## W(NtBu)2(NMe2)2 adsorbed on Si(100)-(2×1), with one NH2 and one H on each dimer, and every NH2 on the same side of the row, undissociated, 0.42 molecules/nm²
r²SCAN+rVV10 results
deformation energy of the surface: 0.05 eV
molecular deformation energy on adsorption: 0.04 eV
interaction energy of adsorbate and substrate frozen in their adsorbed geometries: -0.89 eV
nonlocal dispersion component of E_ads: -0.55 eV

## O3 on the unhydroxylated, clean rutile GeO2(110) slab, undissociated, 0.93 molecules/nm²
r²SCAN+rVV10 results
deformation energy of the surface: 0.16 eV
molecular deformation energy on adsorption: 0.04 eV
interaction energy of adsorbate and substrate frozen in their adsorbed geometries: -1.06 eV
nonlocal dispersion component of E_ads: -0.26 eV
change in zero-point energy upon adsorption: 0.05 eV
highest harmonic wavenumber of the adsorbate: 1127 cm⁻¹

## octafluorocyclobutane adsorbed on amorphous Al2O3 with 7.2 F per nm², undissociated, 0.90 molecules/nm²
r²SCAN+rVV10 results
remark: one small patch, and a learned potential made the glass; the surface is metastable, as it has a lower form
deformation energy of the surface: 0.06 eV
molecular deformation energy on adsorption: 0.04 eV
interaction energy of adsorbate and substrate frozen in their adsorbed geometries: -0.70 eV
nonlocal dispersion component of E_ads: -0.32 eV

## Ti(OMe)4 adsorbed on bare monoclinic ZrO2(-111), coverage 0.75 per nm², intact
r²SCAN+rVV10 results
deformation energy of the surface: 0.54 eV
molecular deformation energy on adsorption: 0.94 eV
interaction energy of adsorbate and substrate frozen in their adsorbed geometries: -5.23 eV
nonlocal dispersion component of E_ads: -0.71 eV

## C2H4 adsorbed on bare bixbyite Y2O3(111), coverage 0.52 per nm², intact
r²SCAN+rVV10 results
deformation energy of the surface: 0.02 eV
molecular deformation energy on adsorption: 0.01 eV
interaction energy of adsorbate and substrate frozen in their adsorbed geometries: -0.65 eV
nonlocal dispersion component of E_ads: -0.19 eV
change in zero-point energy upon adsorption: 0.04 eV
highest harmonic wavenumber of the adsorbate: 3207 cm⁻¹

## dicobalt hexacarbonyl tert-butylacetylene adsorbed on bare β-Si3N4(0001), undissociated, 0.67 molecules/nm²
r²SCAN+rVV10 results
remark: partly dissociated, with a bond stretched by over 18%; the surface is metastable, as it has a lower form; at best metastable, as a reacted form is lower in r2SCAN+rVV10; a bond of the surface opens
deformation energy of the surface: 8.73 eV
molecular deformation energy on adsorption: 12.17 eV
interaction energy of adsorbate and substrate frozen in their adsorbed geometries: -28.38 eV
nonlocal dispersion component of E_ads: -1.16 eV

## CF2 adsorbed on a clean amorphous HfO2 surface, undissociated, 0.84 molecules/nm²
r²SCAN+rVV10 results
remark: one small patch, and a learned potential made the glass; at best metastable, as a reacted form is lower in r2SCAN+rVV10
deformation energy of the surface: 0.74 eV
molecular deformation energy on adsorption: 0.21 eV
interaction energy of adsorbate and substrate frozen in their adsorbed geometries: -3.22 eV
nonlocal dispersion component of E_ads: -0.21 eV
change in zero-point energy upon adsorption: 0.10 eV
highest harmonic wavenumber of the adsorbate: 1097 cm⁻¹

## HfCp(NMe2)3 adsorbed on hydroxylated wurtzite ZnO(0001), with 5.6 bridging OH per nm², coverage 0.92 per nm², intact
r²SCAN+rVV10 results
remark: partly dissociated, with a bond stretched by over 18%; the slab has an unscreened polarization field; a bond of the surface opens
deformation energy of the surface: 1.96 eV
molecular deformation energy on adsorption: 3.28 eV
interaction energy of adsorbate and substrate frozen in their adsorbed geometries: -7.60 eV
nonlocal dispersion component of E_ads: -0.94 eV

## SiH2Cl2 on the clean SrO-terminated tetragonal SrTiO3(001) surface, undissociated, 0.83 molecules/nm²
r²SCAN+rVV10 results
remark: the real surface's reconstruction is left out; a bond of the surface opens
deformation energy of the surface: 1.28 eV
molecular deformation energy on adsorption: 3.33 eV
interaction energy of adsorbate and substrate frozen in their adsorbed geometries: -7.67 eV
nonlocal dispersion component of E_ads: -0.28 eV
change in zero-point energy upon adsorption: 0.04 eV
highest harmonic wavenumber of the adsorbate: 2211 cm⁻¹

## HBr on Ge(111) whose top Ge atoms each carry one H, undissociated, 0.80 molecules/nm²
r²SCAN+rVV10 results
deformation energy of the surface: 0.01 eV
molecular deformation energy on adsorption: 0.00 eV
interaction energy of adsorbate and substrate frozen in their adsorbed geometries: -0.15 eV
nonlocal dispersion component of E_ads: -0.09 eV
change in zero-point energy upon adsorption: 0.02 eV
highest harmonic wavenumber of the adsorbate: 2432 cm⁻¹

## RuCp2 adsorbed on α-cristobalite SiO2(101) with 4.9 NH2 per nm², undissociated, 0.61 molecules/nm²
r²SCAN+rVV10 results
remark: the surface is metastable, as it has a lower form
deformation energy of the surface: 0.02 eV
molecular deformation energy on adsorption: 0.03 eV
interaction energy of adsorbate and substrate frozen in their adsorbed geometries: -0.83 eV
nonlocal dispersion component of E_ads: -0.46 eV

## acetylacetone (enol) adsorbed on bare Au(111), coverage 0.86 per nm², intact
r²SCAN+rVV10 results
remark: the real surface's reconstruction is left out
deformation energy of the surface: 0.01 eV
molecular deformation energy on adsorption: 0.02 eV
interaction energy of adsorbate and substrate frozen in their adsorbed geometries: -0.88 eV
nonlocal dispersion component of E_ads: -0.54 eV

## SiMe3(NHSiMe3) adsorbed on bare TiN(111), ending in Ti, undissociated, 0.68 molecules/nm²
r²SCAN+rVV10 results
remark: the slab's magnetism is unchecked; the slab's magnetism is probably much exaggerated; at best metastable, as a reacted form is lower in r2SCAN+rVV10
deformation energy of the surface: 0.16 eV
molecular deformation energy on adsorption: 0.56 eV
interaction energy of adsorbate and substrate frozen in their adsorbed geometries: -1.86 eV
nonlocal dispersion component of E_ads: -0.80 eV

## RuO4 adsorbed on freestanding monolayer h-BN, undissociated, 0.74 molecules/nm²
r²SCAN+rVV10 results
deformation energy of the surface: 0.00 eV
molecular deformation energy on adsorption: 0.00 eV
interaction energy of adsorbate and substrate frozen in their adsorbed geometries: -0.36 eV
nonlocal dispersion component of E_ads: -0.21 eV
change in zero-point energy upon adsorption: 0.01 eV
highest harmonic wavenumber of the adsorbate: 983 cm⁻¹

## aniline adsorbed on AlN(10-10), with one OH on each top Al and one H on each top N, coverage 1.08 per nm², intact
r²SCAN+rVV10 results
remark: the surface is metastable, as it has a lower form
deformation energy of the surface: 0.19 eV
molecular deformation energy on adsorption: 0.02 eV
interaction energy of adsorbate and substrate frozen in their adsorbed geometries: -0.92 eV
nonlocal dispersion component of E_ads: -0.29 eV

## NF3 over chlorinated rutile TiO2(110) bearing Cl at 2.6 nm⁻² in terminal and 2.6 nm⁻² in bridging sites, undissociated, 0.87 molecules/nm²
r²SCAN+rVV10 results
deformation energy of the surface: 0.03 eV
molecular deformation energy on adsorption: 0.08 eV
interaction energy of adsorbate and substrate frozen in their adsorbed geometries: -0.61 eV
nonlocal dispersion component of E_ads: -0.26 eV
change in zero-point energy upon adsorption: 0.03 eV
highest harmonic wavenumber of the adsorbate: 1075 cm⁻¹